Q: What does DFT (r2SCAN) give for the neutral Se vacancy (VSe) in La1 S1 Se1 Y1 in R3m (supercell of 28 atoms)?
A: The density of states within about 0.4 eV of the Fermi level is 0.479 states/eV per atom.

Task: estimate the rVV10 result for a La substitutional on Ta (LaTa) (site 2 of 2) in monoclinic TaTe₂ in C2/m (5.56% La-doped) (remark: doubtful: the cells may differ in a second way, such as a distortion that only some of them made, so their differences needn't come from the stated change).
Answer: density of states within about 0.4 eV of the Fermi level 0.460 states/eV per atom

Q: What does DFT (PBEsol) give for Mg substituting for Al in B2 IrAl in Pm-3m (1 in 16)?
A: The density of states within about 0.4 eV of the Fermi level is 0.228 states/eV per atom.

Q: What does DFT (r2SCAN) give for Mo substituting for Hf (site 1 of 3) in Hf5Zn in Cmmm (1 in 30)?
A: The density of states within about 0.4 eV of the Fermi level is 0.930 states/eV per atom.

Q: What does DFT (PBEsol) give for W substituting for Al in Heusler TiCo2Al in Fm-3m (1 in 8)?
A: The density of states within about 0.4 eV of the Fermi level is 0.671 states/eV per atom, the spin polarisation near the Fermi level is 33.07 %, the net spin moment of the cell is 10.74 μB and the largest spin moment on one atom is 0.789 μB.

Q: What does r2SCAN+rVV10 give for the neutral Yb vacancy (VYb) in intermetallic YbCoIn₅ in P4/mmm (supercell of 28 atoms) (remark: doubtful: the average over energy may be far from the value at the Fermi level itself, and can even change the other way)?
A: The density of states within about 0.4 eV of the Fermi level is 1.170 states/eV per atom.

Q: What does DFT (r2SCAN) give for neutral In on the La site (InLa) in intermetallic La₂NiIn₁₀ in I4/mmm (supercell of 26 atoms) (remark: doubtful)?
A: The density of states within about 0.4 eV of the Fermi level is 0.322 states/eV per atom.

Q: What does r2SCAN+rVV10 give for an Au substitutional on Ni (AuNi) (10-fold site) in Co1 Ge1 Ni3 Si3 in Pmm2 (1 out of 12)?
A: The density of states within about 0.4 eV of the Fermi level is 0.194 states/eV per atom.

Q: What does rev-vdW-DF2+U give for a Cl substitutional on Se (ClSe) in O1 Se1 U1 in P4/nmm (25% Cl-doped) (remark: doubtful)?
A: The density of states within about 0.4 eV of the Fermi level is 0.279 states/eV per atom and the spin polarisation near the Fermi level is 84.02 %.

Task: estimate the HSE12s result for a Bi substitutional on Se (BiSe) (site 3 of 6) in niobium tungsten molybdenum selenide (NbWMoSe₆) in Cm (1 out of 18).
Answer: density of states within about 0.4 eV of the Fermi level 0.275 states/eV per atom

Task: estimate the hybrid DFT (HSE06) result for a neutral Mo vacancy in Ta3W4Mo2 in P-3m1 (36-atom cell).
Answer: density of states within about 0.4 eV of the Fermi level 0.498 states/eV per atom

Q: What does DFT (LDA) give for Zr5Ga3 in I4/mcm?
A: The density of states within about 0.4 eV of the Fermi level is 1.056 states/eV per atom.